DFT results

1. PdNb2Te6, 2D sheet: r2SCAN+rVV10 density of states within about 0.2 eV of the Fermi energy 0.252 states/eV per atom
2. PdNi2B [#63]: DFT (r2SCAN) volume 10.3 Å³ per atom